[MACE-MPA-0 (machine-learned potential)] Hf2TaWCr8 (P-4m2): isotropic shear modulus μ (Hill approximation) = 68.68 GPa, modulus of elasticity (Hill average) = 184.4 GPa, elastic modulus C11 = 294.9 GPa, elastic modulus C12 = 134.4 GPa, elastic modulus C13 = 157.6 GPa, elastic modulus C33 = 272.3 GPa
[SevenNet-0 (machine-learned potential)] Cs3SO4F (I4/mcm): isotropic shear modulus μ (Hill approximation) = 9.36 GPa, modulus of elasticity (Hill average) = 24.64 GPa, elastic modulus C11 = 31.45 GPa, elastic modulus C12 = 16.80 GPa, elastic modulus C13 = 16.84 GPa, elastic modulus C33 = 38.98 GPa
[SevenNet-0 (machine-learned potential)] Na2MgZnF6 (R3): isotropic shear modulus μ (Hill approximation) = 28.11 GPa, modulus of elasticity (Hill average) = 73.07 GPa, elastic modulus C11 = 107.1 GPa, elastic modulus C12 = 50.15 GPa, elastic modulus C13 = 38.70 GPa, elastic modulus C33 = 84.59 GPa
[GFN1-xTB (tight binding)] Pb5Sn2Te7 (Immm): isotropic shear modulus μ (Hill approximation) = 53.10 GPa, modulus of elasticity (Hill average) = 135.2 GPa, polycrystalline Poisson's ratio ν (Hill average) = 0.273, aggregate compressional wave velocity V_P = 4.349 km/s, aggregate shear-wave velocity V_S = 2.431 km/s, Debye temperature derived from elastic moduli = 263.5 K
[PET-OMat-S (machine-learned potential)] InBSb2 (R3m): isotropic shear modulus μ (Hill approximation) = 15.67 GPa, modulus of elasticity (Hill average) = 42.19 GPa, elastic modulus C11 = 57.88 GPa, elastic modulus C12 = 25.19 GPa, elastic modulus C13 = 50.99 GPa, elastic modulus C33 = 99.38 GPa
[EAM (force field)] FeCoPd2 (Pmmm): isotropic shear modulus μ (Hill approximation) = 59.01 GPa, modulus of elasticity (Hill average) = 160.1 GPa, polycrystalline Poisson's ratio ν (Hill average) = 0.356, aggregate compressional wave velocity V_P = 5.076 km/s, aggregate shear-wave velocity V_S = 2.397 km/s, Debye temperature derived from elastic moduli = 339.4 K
[MACE-MPA-0 (machine-learned potential)] Ta2CrMo (P4/mmm): isotropic shear modulus μ (Hill approximation) = 95.43 GPa, modulus of elasticity (Hill average) = 256.0 GPa, elastic modulus C11 = 395.2 GPa, elastic modulus C12 = 257.4 GPa, elastic modulus C13 = 163.0 GPa, elastic modulus C33 = 460.7 GPa
[HSE06] Y2CrAlO6 (P4/mmm) (remark: not the ground state): isotropic shear modulus μ (Hill approximation) = 132.3 GPa, modulus of elasticity (Hill average) = 329.9 GPa, elastic modulus C11 = 390.9 GPa, elastic modulus C12 = 157.6 GPa, elastic modulus C13 = 104.3 GPa, elastic modulus C33 = 443.1 GPa
[PBEsol] Ba2Cd2AsSbF2 (P4mm), on the lattice of Ba2Zn2AsSbF2: isotropic shear modulus μ (Hill approximation) = 33.34 GPa, modulus of elasticity (Hill average) = 86.02 GPa, elastic modulus C11 = 133.3 GPa, elastic modulus C12 = 44.29 GPa, elastic modulus C13 = 51.78 GPa
[EAM (force field)] Fe3Co5Pd2 (P3m1): isotropic shear modulus μ (Hill approximation) = 49.06 GPa, modulus of elasticity (Hill average) = 133.5 GPa, elastic modulus C11 = 229.2 GPa, elastic modulus C12 = 150.0 GPa, elastic modulus C13 = 102.2 GPa, elastic modulus C33 = 268.9 GPa
[PET-OMat-S (machine-learned potential)] Mn2FeSn3 (Cmmm): isotropic shear modulus μ (Hill approximation) = 59.39 GPa, modulus of elasticity (Hill average) = 140.9 GPa, polycrystalline Poisson's ratio ν (Hill average) = 0.186, aggregate compressional wave velocity V_P = 4.449 km/s, aggregate shear-wave velocity V_S = 2.763 km/s, Debye temperature derived from elastic moduli = 342.4 K
[SevenNet-l3i5 (machine-learned potential)] MnRh4Au (P-1): isotropic shear modulus μ (Hill approximation) = 65.91 GPa, modulus of elasticity (Hill average) = 177.3 GPa, maximum phonon frequency at Γ (simulation cell) = 223.7 cm^-1, polycrystalline Poisson's ratio ν (Hill average) = 0.345, aggregate compressional wave velocity V_P = 4.720 km/s, aggregate shear-wave velocity V_S = 2.297 km/s
[PBEsol] WMn2InB4 (Pmmm): isotropic shear modulus μ (Hill approximation) = 93.02 GPa, modulus of elasticity (Hill average) = 243.7 GPa, polycrystalline Poisson's ratio ν (Hill average) = 0.310, aggregate compressional wave velocity V_P = 5.934 km/s, aggregate shear-wave velocity V_S = 3.114 km/s, Debye temperature derived from elastic moduli = 484.9 K
[GFN1-xTB (tight binding)] Nb8Au (I4/mmm): isotropic shear modulus μ (Hill approximation) = 37.06 GPa, modulus of elasticity (Hill average) = 100.1 GPa, elastic modulus C11 = 131.9 GPa, elastic modulus C12 = 99.19 GPa, elastic modulus C13 = 99.02 GPa, elastic modulus C33 = 147.8 GPa
[PET-OMat-S+D3(BJ) (machine-learned potential)] FeSCl7 (P1): isotropic shear modulus μ (Hill approximation) = 6.03 GPa, modulus of elasticity (Hill average) = 15.26 GPa, polycrystalline Poisson's ratio ν (Hill average) = 0.265
[SevenNet-l3i5 (machine-learned potential)] Ag8Co (I4/mmm) (remark: not the ground state): isotropic shear modulus μ (Hill approximation) = 29.55 GPa, modulus of elasticity (Hill average) = 81.35 GPa, elastic modulus C11 = 158.8 GPa, elastic modulus C12 = 72.02 GPa, elastic modulus C13 = 98.84 GPa, elastic modulus C33 = 130.0 GPa
[PET-OMat-S (machine-learned potential)] AuSn2Sb3 (Cm), Cm order: isotropic shear modulus μ (Hill approximation) = 11.72 GPa, modulus of elasticity (Hill average) = 32.06 GPa, maximum phonon frequency at Γ (simulation cell) = 169.4 cm^-1, ΔE vs. Cc order = 7.063 meV/atom, polycrystalline Poisson's ratio ν (Hill average) = 0.367, aggregate compressional wave velocity V_P = 2.981 km/s
[MACE-MPA-0 (machine-learned potential)] CrZn (P4/nmm), on the lattice of CrAl: isotropic shear modulus μ (Hill approximation) = 49.05 GPa, modulus of elasticity (Hill average) = 120.7 GPa, elastic modulus C11 = 151.2 GPa, elastic modulus C12 = 58.95 GPa, elastic modulus C13 = 56.87 GPa, elastic modulus C33 = 73.02 GPa
[MACE-MPA-0 (machine-learned potential)] V4NbCN4 (R3m): isotropic shear modulus μ (Hill approximation) = 97.35 GPa, modulus of elasticity (Hill average) = 263.0 GPa, elastic modulus C11 = 430.3 GPa, elastic modulus C12 = 218.7 GPa, elastic modulus C13 = 230.0 GPa, elastic modulus C33 = 428.2 GPa
[PET-OMat-S (machine-learned potential)] K2SrMnV2O8 (P-3m1): isotropic shear modulus μ (Hill approximation) = 27.54 GPa, modulus of elasticity (Hill average) = 71.93 GPa, elastic modulus C11 = 102.6 GPa, elastic modulus C12 = 51.84 GPa, elastic modulus C13 = 27.37 GPa, elastic modulus C33 = 137.8 GPa
[PBEsol] MgZn3S3Se (Cm): isotropic shear modulus μ (Hill approximation) = 26.35 GPa, modulus of elasticity (Hill average) = 70.08 GPa, polycrystalline Poisson's ratio ν (Hill average) = 0.330, aggregate compressional wave velocity V_P = 5.131 km/s, aggregate shear-wave velocity V_S = 2.585 km/s
[PET-OMAD-S (machine-learned potential)] TaZr2Ru4Ge2Si2 (Immm): isotropic shear modulus μ (Hill approximation) = 79.10 GPa, modulus of elasticity (Hill average) = 208.8 GPa, polycrystalline Poisson's ratio ν (Hill average) = 0.320, aggregate compressional wave velocity V_P = 5.609 km/s, aggregate shear-wave velocity V_S = 2.888 km/s, Debye temperature derived from elastic moduli = 386.8 K
[MACE-MPA-0 (machine-learned potential)] Mn5CoPd3Pt (P4mm): isotropic shear modulus μ (Hill approximation) = 51.82 GPa, modulus of elasticity (Hill average) = 140.1 GPa, polycrystalline Poisson's ratio ν (Hill average) = 0.352, aggregate compressional wave velocity V_P = 4.851 km/s, aggregate shear-wave velocity V_S = 2.317 km/s, Debye temperature derived from elastic moduli = 317.5 K
[MACE-MPA-0 (machine-learned potential)] CdMg3Se2Te2 (R3m): isotropic shear modulus μ (Hill approximation) = 14.42 GPa, modulus of elasticity (Hill average) = 38.61 GPa, elastic modulus C11 = 62.63 GPa, elastic modulus C12 = 30.37 GPa, elastic modulus C13 = 25.89 GPa, elastic modulus C33 = 69.67 GPa